Calculated properties

Calculations on P63/mmc AuSn(10-11) on Fm-3m TbAs(100) with r2SCAN+rVV10 yield an interfacial work of separation of 1.22 J m-2, a minimum interfacial distance of 2.45 Å and a work function difference (film minus the substrate) of 0.654 eV.
With r2SCAN+rVV10, we obtain for cubic MgPd(100) on tetragonal Ba2OTe(001) (remark: this method failed a lab check: work of separation) an interfacial work of separation of 1.19 J m-2.
Calculations on the La(111)–Sr-ended SrHfO3(010) interface with r2SCAN+rVV10 (remark: this method failed a lab check: a work of adhesion's change between two substrates) yield an interfacial work of separation of 1.35 J m-2 and a work of adhesion (capped at twice the metal surface energy) of 1.35 J m-2.
Calculations on cubic ScB12(110) on orthorhombic GeS(001) with r2SCAN+rVV10 (remark: this method failed a lab check: work of separation) yield an interfacial work of separation of 1.55 J m-2.